DFT results

| formula | symmetry | method | average volume per atom [Å³/atom] |
|---|---|---|---|
| CsLiHgTe2 | I-4m2 | LC-ωPBE | 33 |